Simulation summary

- SnAg3 [Pmmn], D0a, cell axes b < c < a, (001) plane sheared toward [010], stress-free in all other components: DFT-r2SCAN length of the most stretched Ag–Sn bond at 0% shear strain 2.994 Å, length of the most stretched Ag–Sn bond at 1.4% shear strain 3.016 Å, length of the most stretched Ag–Sn bond at 3.5% shear strain 3.058 Å, length of the most stretched Ag–Sn bond at 7% shear strain 3.141 Å, length of the most stretched Ag–Sn bond at 8.8% shear strain 3.191 Å, length of the most stretched Ag–Sn bond at 10.5% shear strain 3.243 Å